r2SCAN predicts that the (110) surface of B2 PdBe [Pm-3m] (ending in PdBe over PdBe) has a scalar surface stress ½ Tr f (positive if tensile) of 3.0 N/m.
r2SCAN gives the (10-10) surface of Nb2C [P-3m1] (ending in Nb over C) a work function φ of 3.23 eV.
r2SCAN predicts that TaV2O6 [P42/mnm] has a saturation magnetisation μ_0M_s of 0.37 T and a degree of spin polarisation at the Fermi energy of 100 %.
r2SCAN+rVV10 with HSE06 band edges gives Ni_Zn in orthorhombic CsTmZnSe3 [Cmcm] (remark: 4f levels left out) a (+1/0) level relative to the valence band maximum of 0.26 eV, a (+1/0) level's depth below the conduction band minimum of 2.81 eV, a (0/−1) level relative to the valence band maximum of 1.51 eV, a (0/−1) level's depth below the conduction band minimum of 1.55 eV, a (−1/−2) level relative to the valence band maximum of 2.57 eV and a (−1/−2) level's depth below the conduction band minimum of 0.50 eV.
HSE06 predicts that Pt_i in antifluorite K2PtCl6 [Fm-3m] has a (0/−1) level relative to the valence band maximum of 2.58 eV, a (0/−1) level's depth below the conduction band minimum of 0.48 eV, a (−1/−2) level relative to the valence band maximum of 2.85 eV and a (−1/−2) level's depth below the conduction band minimum of 0.22 eV.
HSE06 gives Ba_Cs in rhombohedral CsMgH3 [R-3m] (site 6c at 0 0 0.21) (remark: further charges may be stable) a (+1/0) level relative to the valence band maximum of 3.59 eV and a (+1/0) level's depth below the conduction band minimum of 0.09 eV.
r2SCAN on a learned potential's paths gives B_i diffusion in tetragonal BaCo2B2 [I4/mmm] (path: the easiest) a migration energy barrier of 0.82 eV.
r2SCAN gives tetragonal LaPdAuGe2 (112) [P4/nmm] (Pd termination above Ge) a work function φ of 3.97 eV.